Computed values

* ScCoF$_6$ in R$\bar{3}$: LDA (remark: doubtful: it includes the strain energy of another functional's geometry) E$_f$ -3.08 eV/atom
* MgNiGaO4 in Imma: LDA+U magnetic moment per atom 0.14 μB/atom
* CoAg$_2$PdIn$_2$ in P3m1: GGA-PBEsol V/N 16.4 A^3/atom
* TmCd$_3$ in Pm$\bar{3}$m: LDA DOS within ~0.2 eV of E$_F$ 4.621 states/eV per atom, Fermi velocity averaged over the Fermi surface 0.945 10⁵ m/s, spin polarisation in the vicinity of the Fermi level -87.59 %, highest spin magnetic moment among all atomic sites 1.251 Bohr magnetons
* Pb$_5$SnS$_6$ in P2/m, pressure: 4.5 GPa: r²SCAN a-axis lattice constant 7.126 angstrom, b-axis lattice constant 4.113 angstrom, unit-cell parameter c 10.07 angstrom, ρ$_{calc}$ 7.579 g/cc, average nearest-neighbor distance 2.892 angstrom, shortest center-to-vertex distance in the S coordination polyhedron 2.862 angstrom
* Pd$_3$Cu$_3$Sn$_2$ in Pmmm, using the Ni$_3$Cu$_3$Sn$_2$ cell parameters: WC calculated bandgap 0.00 eV
* K$_3$In$_2$Br$_5$ in I4/mmm, (100) in-plane biaxial strain of -2.4%: GW (G0W0 from r2SCAN) calculated smallest direct gap 2.918 eV
* NaCdI$_3$ in R$\bar{3}$: HSE (remark: doubtful) m$_h$* (harmonic average over directions) 0.989 m_0
* ordered TiTa$_{0.5}$Nb$_{0.5}$NiSi$_5$ in I4/mmm: SevenNet-l3i5 (machine-learned potential) E$_f$ -0.37 eV/atom
* Ti3Ru in Fm-3m, at 5 GPa: AM05 calculated bandgap 0.00 eV
* SrO$_2$ in I4/mmm, pressure: 6 GPa: LDA calculated bandgap 2.62 eV
* BaIn$_2$O$_4$ in I4/mmm: MACE-MPA-0+D3(BJ) (machine-learned potential) E$_f$ -1.95 eV/atom
* RuNi$_3$Al$_4$ in P4/mmm: GGA-PBEsol V/N 12.1 A^3/atom
* ordered Pb$_2$Cu$_2$Te$_{0.5}$S$_{0.5}$Se$_2$ in P$\bar{1}$, (100) in-plane biaxial strain of +1.2%: GGA-PBEsol E(ε) − E(0) 0.790 meV/atom, mean in-plane normal stress in the tension-positive convention 0.482 GPa
* Ti$_3$Pt$_4$Bi$_4$ in I$\bar{4}$2m: HSE V/N 22.5 A^3/atom
* α-Bi$_2$SeO$_5$ in Aem2: r2SCAN+D3(BJ) calculated smallest direct gap 3.395 eV
* Co$_5$Si in Cmmm, magnetic ordering: ferromagnetic: GGA-PBEsol V/N 10.3 A^3/atom
* ordered Al$_{0.25}$Ga$_{0.75}$N in Amm2, using the AlIn$_3$N$_4$ cell parameters: r²SCAN average electron effective mass 0.12 m_0
* ordered HfCuSn$_{0.5}$Si$_{0.5}$As in P$\bar{4}$m2: mBEEF E$_f$ -0.44 eV/atom
* C$_{12}$H$_{16}$CdN$_2$S$_8$ in C2/m, (010) in-plane biaxial strain of +0.8%: DSH calculated bandgap 3.66 eV
* Zr8NiRuGa2 in P422: HSE calculated bandgap 0.00 eV
* TiMo$_2$Si$_3$C$_6$ in P3m1: HSE DOS within ~0.4 eV of E$_F$ 0.232 states/eV per atom
* Nb$_4$HgAlC$_2$ in P$\bar{6}$m2: BLYP DOS within ~0.2 eV of E$_F$ 0.407 states/eV per atom
* C$_4$N$_5$Se$_3$ in P$\bar{1}$, pressure: 4.5 GPa: r2SCAN+D3(BJ) a-axis lattice constant 3.984 angstrom, b-axis lattice constant 8.274 angstrom, unit-cell parameter c 9.698 angstrom, ρ$_{calc}$ 3.927 g/cc, average nearest-neighbor distance 1.473 angstrom, mean distance between the selenium site and the 2 closest atoms 1.811 angstrom